When interstitial Ir in monoclinic HfO2 (P21/c) (charge +2, spin 1/2, about Ci symmetry, nucleus: Ir with 4 O at 2.01 to 2.03 Å and 2 Hf at 2.58 Å, part of the defect and with the most spin) is calculated with r2SCAN on HSE06 geometries (remark: transition-metal guests' couplings missed their lab check; the orbital term is left out, and may be large; the isotropic part lacks core polarization; in a test radical the isotropic part was over 25% off the all-electron value), the axial ¹⁹³Ir hyperfine coupling b (A∥ = a + 2b) is 11.1 MHz.